Simulation summary

Formula	Space group	Functional	αL (directional mean, 300 K, PBEsol) [10⁻⁶/K]	Average linear thermal expansion coefficient from 300 to 1000 K calculated with PBEsol [10⁻⁶/K]	Grüneisen γ (PBEsol, 300 K)
monoclinic SrAlSiN3	No. 4	PBEsol, quasi-harmonic to first order	3.8	5.4	0.81